{"formula": "orthorhombic lithium barium nitride (LiBaN)", "sg": "Pnma", "xc": "r²SCAN", "remark": "doubtful: two programs disagree under PBEsol", "atomic volume [Å³ per atom]": 19}
{"formula": "tetragonal Hf-Ti-Au compound HfTi₂Au", "sg": "P4/mmm", "xc": "r²SCAN+SOC", "atomic volume [Å³ per atom]": 18}
{"formula": "tetragonal calcium iridium copper silicide (CaIrCuSi₂)", "sg": "I4̄m2", "xc": "GGA-PBEsol", "atomic volume [Å³ per atom]": 16}
{"formula": "tetragonal Ta-Cu-Al compound TaCu₂Al", "sg": "P4/mmm", "xc": "GGA-PBEsol", "atomic volume [Å³ per atom]": 14}